fluorinated (001)-oriented m-HfO2 slab with 7.6 bridge-bonded F atoms per nm², surface Hf atom (bonded to 4 O and 2 F, and to O of the adsorbate; 0.9 Å below the adsorbate-free surface's top heavy atom) beside intact adsorbed MoO2Cl2, coverage 0.95 per nm² by r2SCAN ΔSCF on r2SCAN+rVV10 geometries (remark: its lab check passed, but had no case like this; one of several forms of this termination; the surface is metastable, as it has a lower form; partly dissociated, with a bond stretched by over 18%; less sure for a transition metal in a compound) → XPS chemical shift of Hf 4f7/2 from the substrate component 0.09 eV, Hf 4f7/2 initial-state shift vs. the substrate line -0.14 eV, screening component of the substrate-referenced hafnium 4f7/2 binding-energy shift 0.23 eV